[r²SCAN] MnNi6Ge in No. 225: width of the hyperbolic range of photon energy = 0.00 eV, chroma C* = 4, lightness L* = 83, redness a* = -3, yellowness b* = 3, least plasma energy over polarisations = 4.02 eV
[r²SCAN] MgPt7 in No. 225: width of the hyperbolic range of photon energy = 0.00 eV, chroma C* = 7, lightness L* = 89, redness a* = 1, yellowness b* = 7, least plasma energy over polarisations = 7.00 eV
[r²SCAN+rVV10] NiCu6Zn12 in No. 148: width of the hyperbolic range of photon energy = 0.00 eV, chroma C* = 4, lightness L* = 87, redness a* = -2, yellowness b* = 4, least plasma energy over polarisations = 5.70 eV
[r²SCAN] Ta2Ni3Si in P63/mmc: width of the hyperbolic range of photon energy = 0.00 eV, chroma C* = 2, lightness L* = 78, redness a* = 1, yellowness b* = 2, least plasma energy over polarisations = 2.82 eV
[r²SCAN+rVV10] In2Sn5Bi2 in No. 12: width of the hyperbolic range of photon energy = 0.00 eV, chroma C* = 1, lightness L* = 91.8, redness a* = 0.00, yellowness b* = -1, least plasma energy over polarisations = 5.39 eV
[r²SCAN] Fe5Co4Ge in No. 12: width of the hyperbolic range of photon energy = 0.00 eV, chroma C* = 2, lightness L* = 79, redness a* = 0.00, yellowness b* = 2, least plasma energy over polarisations = 4.59 eV
[r²SCAN] La2CF in No. 166: width of the hyperbolic range of photon energy = 0.00 eV, chroma C* = 4, lightness L* = 54, redness a* = -3, yellowness b* = -2, least plasma energy over polarisations = 3.81 eV
[r²SCAN] YFe5Ga7 in Imm2: width of the hyperbolic range of photon energy = 0.00 eV, chroma C* = 2, lightness L* = 77, redness a* = 1, yellowness b* = 1, least plasma energy over polarisations = 3.23 eV
[r²SCAN] Ti4NbN4 in No. 87: width of the hyperbolic range of photon energy = 0.00 eV, chroma C* = 7, lightness L* = 85, redness a* = -3, yellowness b* = 6, least plasma energy over polarisations = 2.78 eV
[r²SCAN] Nd2Hg5 in No. 72: width of the hyperbolic range of photon energy = 0.00 eV, chroma C* = 4, lightness L* = 80, redness a* = 4, yellowness b* = -1, least plasma energy over polarisations = 2.95 eV
[r²SCAN] Nd6Zn5 in No. 139: width of the hyperbolic range of photon energy = 0.00 eV, chroma C* = 1, lightness L* = 79, redness a* = 0.00, yellowness b* = 1, least plasma energy over polarisations = 1.48 eV
[r²SCAN] Cu2SnTe3 in No. 44: width of the hyperbolic range of photon energy = 0.00 eV, chroma C* = 6, lightness L* = 64.8, redness a* = -2, yellowness b* = -5, share of sunlight that a flat surface absorbs = 63 %
[r²SCAN] KBaGa in No. 63: width of the hyperbolic range of photon energy = 0.00 eV, chroma C* = 15, lightness L* = 69, redness a* = 2, yellowness b* = 15, least plasma energy over polarisations = 1.78 eV
[r²SCAN] LiNiCu3 in Cmcm: width of the hyperbolic range of photon energy = 0.00 eV, chroma C* = 3, lightness L* = 84.8, redness a* = 0.00, yellowness b* = 3, least plasma energy over polarisations = 5.12 eV
[r²SCAN+rVV10] Hf3ZrN in Cm: width of the hyperbolic range of photon energy = 0.00 eV, chroma C* = 1, lightness L* = 78, redness a* = -1, yellowness b* = 1, least plasma energy over polarisations = 1.04 eV
[r²SCAN] Zr3Zn2O in P4132: width of the hyperbolic range of photon energy = 0.00 eV, chroma C* = 6, lightness L* = 77, redness a* = 3, yellowness b* = 5, least plasma energy over polarisations = 2.36 eV